Calculated properties

an O vacancy in amorphous In-Ta oxide (In:Ta = 5:1); DFT (r2SCAN) (remark: a learned potential made the glass; probably too shallow; leaves out levels buried in the valence band; some of its traps are shallow in r2SCAN, and may ionise in a larger cell); SD over sites of the filled KS defect level, q = 0: 0.43 eV
vacant O site in amorphous Ga–Sn oxide (Ga:Sn = 1:1); DFT (r2SCAN) (remark: a learned potential made the glass; probably too shallow; leaves out levels buried in the valence band; some of its traps are shallow in r2SCAN, and may ionise in a larger cell); SD over sites of the filled KS defect level, q = 0: 0.41 eV
interstitial H in amorphous In-Hf oxide (In:Hf = 5:1); DFT (r2SCAN) (remark: a learned potential made the glass; not checked against measurements; leaves out levels buried in the valence band; some of its traps are shallow in r2SCAN, and may ionise in a larger cell); standard deviation over sites of the occupied Kohn-Sham defect level, charge -1, hydroxyl beside two trapped electrons: 0.26 eV
H interstitial in 3:1:2 (In:Sn:Zn) amorphous In-Sn-Zn oxide; DD-PBE0 (remark: a learned potential made the glass; not checked against measurements; leaves out levels buried in the valence band; some of its traps are shallow in r2SCAN, and may ionise in a larger cell); standard deviation over sites of the occupied Kohn-Sham defect level, charge -1, hydroxyl beside two trapped electrons: 0.32 eV
vacant O site in amorphous In–Sn oxide (In:Sn = 1:1); DD-PBE0 (remark: a learned potential made the glass; leaves out levels buried in the valence band; some of its traps are shallow in r2SCAN, and may ionise in a larger cell); SD over sites of the filled KS defect level, q = 0: 0.31 eV